[r²SCAN] Sc-site Cl at the commensurate Al3Sc(111)/TiN(111) heterointerface, Ti-terminated on the TiN side, area per solute 0.87 nm², supercell with 1:4 surface cells, rotation angle 0°, in-plane strains in TiN of -3.4% and -3.4% (remark: not checked against measurements; an idealized interface, with no sites tried inside the TiN): energy change on moving the solute from a substitutional site in bulk Al3Sc to the most stable segregation site = -2.08 eV
[r2SCAN+rVV10] Ir(111) slab, initially bare, with Br surface coverage of 3.9 atoms per square nanometre, cell area 0.76 nm² (remark: from a provisional projection): mean Br–Ir pair ICOHP at the fcc adsorption site (added Br coordinated by 3 Ir) = -1.62 eV, avg. Br-Ir ICOBI bond order (fcc hollow, added Br bonded to 3 Ir) = 0.26
[r²SCAN] low-density a-InGaZnO4 (ρ = 5.53 g/cm³), In atom (bonded to 4 O; to 5 O without the defect; 2.30 Å from the defect) at an O vacancy holding one H (charge +1; as H on metal; the missing O was bonded to 1 In, 1 Ga and 1 Zn; nearest metals Ga at 1.7 Å, Zn at 2.0 Å, In at 2.3 Å, Ga at 2.8 Å and Ga at 3.3 Å) (remark: such values missed their lab check, which had only other elements; a learned potential made the glass; includes a lasting rearrangement of the glass): QCC C_Q for In-115 = 296 MHz, EFG asymmetry parameter η = 0.15
[r²SCAN] titanium-doped Hf0.5Zr0.5O2, monoclinic P21/c polymorph, 6.25% cation-site doping, in-plane cell vectors of the polar phase's (001) plane scaled by -1% biaxial strain, own orientation of lowest energy, one special quasi-random Hf15Zr15Ti2O64 cell (remark: not checked against measurements): mean static dielectric constant at fixed strain = 19.7, static permittivity normal to the film at fixed strain, with its long axis along the film's normal and its twofold axis in the film's plane = 16.3, average high-frequency dielectric constant ε_∞ = 4.85, lowest eigenvalue of the clamped static dielectric tensor = 15.8, intermediate principal static dielectric constant at constant strain = 21.3, highest principal static relative permittivity at constant strain = 21.9
[r²SCAN] TaBe2 [Fd-3m], r²SCAN geometry: v_F (Fermi-surface average) = 4.02 ×10⁵ m/s
[ωB97X-D3(BJ)] gaseous MoO(NHSi(OSiH3)3)F3: net dipole moment = 3.68 D
[LAK + defect scattering theory] CuAl [C2/m], aluminum on the copper site (Al_{Cu}), Cu sublattice 4i, first neighbor Al, first-neighbor distance 2.49 Å, cell choice β = 125° (remark: not checked against measurements): orientationally averaged specific residual resistivity (dilute limit) = 2.86 μΩ cm per at.%
[transition-state theory on rev-vdW-DF2//r2SCAN+rVV10] clean TiN(100) surface, reaction SiH3(NSi2H6) → SiH3* + NSi2H6*, supercell area 1.16 nm², p_gas = 10 Pa (remark: this method missed its lab check on sticking probabilities; from a constrained structure, not a true saddle; the product can fall back, so it assumes a further step that takes 1 s; the product isn't quite the equation's; with estimated vibrations): lg(r_net / s⁻¹) per site, competing pathways excluded, T = 150 °C = 0.0, lg(r_net / s⁻¹) per site, competing pathways excluded, T = 250 °C = -1.9, lg(r_net / s⁻¹) per site, competing pathways excluded, T = 350 °C = -4.1, lg(r_net / s⁻¹) per site, competing pathways excluded, T = 450 °C = -5.7